{"compound": "Ag₂YGaGeO₆", "space_group": "#5", "method": "DFT (PBEsol)", "computed band gap [eV]": 1.27}
{"compound": "Al₃Sc₂In₂N₇", "space_group": "#139", "system": "+0.75% biaxial strain in the (001) plane", "method": "DFT-LDA", "computed band gap [eV]": 0.56}
{"compound": "Ga6Al2Se5S3", "space_group": "P3m1", "system": "at 3 GPa", "method": "evGW0@r²SCAN", "computed band gap [eV]": 1.67}
{"compound": "AgNi8In3", "space_group": "R3m", "system": "on the lattice of AgCu8In3", "method": "r2SCAN meta-GGA", "computed band gap [eV]": 0.00}
{"compound": "Be3ZnTe3S", "space_group": "R3m", "system": "Cm order with 50% unlike pairs", "method": "HSE12", "computed band gap [eV]": 2.83}
{"compound": "Hf₂ZrNbS₈", "space_group": "#156", "system": "at 8 GPa", "method": "rMS-RPBEl", "computed band gap [eV]": 0.00}
{"compound": "ordered GeSe₀.₂₅Te₀.₇₅", "space_group": "#26", "system": "+3% biaxial strain in the (001) plane", "method": "HSE03", "computed band gap [eV]": 0.74}
{"compound": "ordered In₀.₅Ga₀.₅BN₂", "space_group": "#156", "method": "WC", "computed band gap [eV]": 0.74}
{"compound": "Tl3AsO4", "space_group": "P-43n", "method": "HSE06 hybrid DFT", "computed band gap [eV]": 2.33}
{"compound": "Ca₂AgBiTe₄", "space_group": "#10", "method": "HSE06 hybrid DFT", "computed band gap [eV]": 1.07}
{"compound": "ordered CoPSe₀.₇₅S₀.₂₅", "space_group": "#146", "system": "+2% biaxial strain in the (11-20) plane", "method": "HSE06 hybrid DFT", "computed band gap [eV]": 1.55}
{"compound": "Fe₄ZnGa₃", "space_group": "#166", "system": "-0.8% uniaxial strain along [1-100]", "method": "HISS", "computed band gap [eV]": 0.00}
{"compound": "Au₃PSSe₃", "space_group": "#8", "method": "HSE06 hybrid DFT", "remark": "doubtful: it relaxed to a cell whose proportions differ from the given one's by over 8%", "computed band gap [eV]": 1.41}
{"compound": "cubic LaAlO3", "space_group": "Pm-3m", "system": "-2% biaxial strain in the (001) plane", "method": "DFT-LDA", "computed band gap [eV]": 3.05, "experiment": "unstrained LaAlO3 (perovskite): band gap 5.6 eV (d-state bandgap)"}
{"compound": "Ti6RuTeSe", "space_group": "P-6", "system": "on the lattice of Zr6RuTeSe", "method": "HSE06 hybrid DFT", "computed band gap [eV]": 0.00}
{"compound": "Y₃NiIn₅", "space_group": "#189", "method": "r2SCAN meta-GGA", "computed band gap [eV]": 0.00}
{"compound": "ordered BeZnS₀.₅Te₁.₅", "space_group": "#160", "system": "+3.38% shear strain between [11-20] and [0001]", "method": "revM11", "computed band gap [eV]": 6.82}
{"compound": "Ba₂C₂Br", "space_group": "#15", "system": "on the lattice of Ba2C2I", "method": "HSE06 hybrid DFT", "computed band gap [eV]": 0.00}
{"compound": "MnPd5Ni6", "space_group": "Pmm2", "method": "DFT (PBEsol)", "computed band gap [eV]": 0.00}
{"compound": "Cs₂YBiS₄", "space_group": "#10", "method": "PBE0", "computed band gap [eV]": 3.32}
{"compound": "Pd₂Pt₂Si", "space_group": "#65", "system": "on the lattice of Ni2Pd2Si", "method": "r2SCAN meta-GGA", "computed band gap [eV]": 0.00}
{"compound": "Ba₃Au₂Zn₂P₄", "space_group": "#164", "system": "at 8 GPa", "method": "HSE03", "computed band gap [eV]": 0.00}
{"compound": "InGaAlSb₃", "space_group": "#1", "system": "P1 order", "method": "HSE06 hybrid DFT", "computed band gap [eV]": 0.00}
{"compound": "C₂₂H₁₂S₄", "space_group": "#2", "system": "at 4 GPa", "method": "RS-DDH", "computed band gap [eV]": 2.39}
{"compound": "HfSn₂PtS₈", "space_group": "#156", "method": "B1WC", "computed band gap [eV]": 1.69}
{"compound": "Ba₂MgB₂O₆", "space_group": "#166", "method": "GW (G0W0 from PBE)", "computed band gap [eV]": 6.88}
{"compound": "Pd₃Ni₃GeSi₅", "space_group": "#99", "method": "HSE12s", "computed band gap [eV]": 0.00}
{"compound": "CoPdS₂", "space_group": "#187", "method": "HSE06 hybrid DFT", "computed band gap [eV]": 0.00}
{"compound": "Pb₃Cd₂S₅", "space_group": "#139", "method": "HSE06 hybrid DFT", "computed band gap [eV]": 1.17}
{"compound": "Mg3Y2LuN3O3", "space_group": "C2/m", "system": "on the lattice of Mg3LuSc2N3O3", "method": "HSE06 hybrid DFT", "computed band gap [eV]": 1.73}
{"compound": "ordered SnSe₀.₅Te₀.₅", "space_group": "#31", "system": "+2.4% uniaxial strain along [100], other dimensions held", "method": "TASK", "computed band gap [eV]": 1.22}
{"compound": "LiScPdGe", "space_group": "P-43m", "method": "DFT-LDA", "computed band gap [eV]": 0.00}